DFT results

With transition-state theory on ωB97M-V//r2SCAN+rVV10, we obtain for the reaction O-H* + HfCl4 → O-HfCl3* + HCl at a full inhibitor layer of dichlorodimethylsilane (bound by SiMe2Cl2 + H* → SiC2H6Cl* + HCl; 3.3 per nm²), less one molecule per cell, on amorphous HfO2 with 6.7 OH per nm² (1.19 nm² cell, gas at 10 Pa) (remark: not checked against measurements; one patch of a glass that a learned potential made; with estimated vibrations) an activation energy for reaction out of the adsorbed state from the Arrhenius equation at 250 °C of 1.26 eV, a base-10 logarithm of the unimolecular rate constant from the adsorbed state in s⁻¹ at 250 °C of 1.0, a log10 of the back-reaction rate constant in s⁻¹ at 250 °C of 8.9 and a log10 of the reaction probability at 250 °C of -3.6.

Calculations on the reaction [C5H7N2]* + Ru(tmm)(CO)3 → [C5H7N2]Ru(tmm)(CO)2* + CO (Ru(tmm)(CO)3 = tricarbonyl(trimethylenemethane)ruthenium) at a full inhibitor layer of 1,3-dimethylimidazol-2-ylidene (bound by IMe → C5H7N2* + ½ H2; 3.4 per nm²), less one molecule per cell, on clean TiN(100) surface (1.78 nm² supercell, gas pressure 10 Pa) with transition-state theory on r2SCAN+rVV10 (remark: not checked against measurements; from a constrained structure, not a true saddle; with estimated vibrations) yield a log10 of the prefactor of the reaction from the adsorbed state in s⁻¹ at 250 °C of 11.3 and a base-10 logarithm of the unimolecular rate constant from the adsorbed state in s⁻¹ at 250 °C of -24.9.

With transition-state theory on r2SCAN+rVV10, we obtain for the reaction Si(OH)(OtBu)3 → Si(OH)(OtBu)2* + OtBu* (Si(OH)(OtBu)3 = tris(tert-butoxy)(hydroxy)silane) at a full inhibitor layer of (dimethylamino)trimethylsilane (bound by SiMe3(NMe2) → SiC5H14N* + ½ H2; 2.0 per nm²), less one molecule per cell, on bare W(110) (1.48 nm² cell, gas at 10 Pa) (remark: not checked against measurements; an unconfirmed saddle; the product can fall back, so it assumes a further step that takes 1 s; with estimated vibrations) a log10 of net reaction events per site per second at 150 °C, disregarding competing reactions of -13.0, a log10 of net reaction events per site per second at 250 °C, disregarding competing reactions of -12.8 and a log10 of net reaction events per site per second at 350 °C, disregarding competing reactions of -13.4.

Calculations on tricarbonyl(trimethylenemethane)ruthenium adsorbed on Si(100)-(2×1), with one OH and one H on each dimer, and every OH on the same side of the row (1.18 nm² cell) with optB88-vdW//r2SCAN+rVV10 (remark: not checked against measurements) yield a ΔE_ads for the molecularly adsorbed state (negative = stable) of -0.68 eV.

With transition-state theory on rev-vdW-DF2//r2SCAN+rVV10, we obtain for H2 adsorbed on a full inhibitor layer of (dimethylamino)dimethyl(octyl)silane (bound by SiMe2(nOct)(NMe2) + H* → SiC10H23* + C2H7N; 2.8 per nm²) on non-crystalline SiO2 with 4.1 surface OH groups per square nanometer (1.45 nm² supercell, gas pressure 10 Pa) (remark: r2SCAN+rVV10 missed its lab check on layers' densities and losses; one patch of a glass that a learned potential made; the reference surface relaxed to a lower form; the slab has a lower form) a log10 θeq of the intact molecule at 250 °C, neglecting reactions of -9.2.

With transition-state theory on rev-vdW-DF2//r2SCAN+rVV10, we obtain for the reaction HfCp2Me2 → C12H15Hf* + H* (by C-H scission; HfCp2Me2 = bis(cyclopentadienyl)dimethylhafnium) at a full inhibitor layer of butanethiol (bound by BuSH → C4H9S* + ½ H2; 5.7 per nm²) on bare Ru(0001) (1.57 nm² cell, gas at 10 Pa) (remark: not checked against measurements; from a constrained structure, not a true saddle; the final products' energy is unknown; the inhibitors move aside, over an unknown barrier; with estimated vibrations) a log10 of net reaction events per site per second at 150 °C, disregarding competing reactions of -63.9, a log10 of net reaction events per site per second at 250 °C, disregarding competing reactions of -52.4 and a log10 of net reaction events per site per second at 350 °C, disregarding competing reactions of -44.5.

Calculations on the reaction Ru(EtCp)(dmpd) → C14H19Ru* + H* (by C-H scission; Ru(EtCp)(dmpd) = (2,4-dimethylpentadienyl)(ethylcyclopentadienyl)ruthenium) on clean Co(0001) surface (supercell area of 0.84 nm²) with optB88-vdW//r2SCAN+rVV10 (remark: r2SCAN+rVV10 missed its lab check on barriers; crowded by its periodic images; the saddle may be that of another motion) yield an ETS − E(separated reactants) of -0.60 eV.

Calculations on tricarbonyl(trimethylenemethane)ruthenium adsorbed on a full inhibitor layer of butyl(dimethylamino)dimethylsilane (bound by SiMe2(nBu)(NMe2) → SiC8H20N* + ½ H2; 1.3 per nm²), less one molecule per cell, on clean Cu(111) surface (supercell area of 1.48 nm²) with transition-state theory on r2SCAN+rVV10 (remark: not checked against measurements; with estimated vibrations) yield an Arrhenius Ea for molecular desorption at 250 °C of 1.19 eV, a lg(A/s⁻¹) for desorption of the undissociated molecule, T = 250 °C of 18.1, a base-10 logarithm of the rate constant for desorption of the intact molecule in s⁻¹ at 150 °C of 3.8, a base-10 logarithm of the rate constant for desorption of the intact molecule in s⁻¹ at 250 °C of 6.6 and a base-10 logarithm of the rate constant for desorption of the intact molecule in s⁻¹ at 350 °C of 8.4.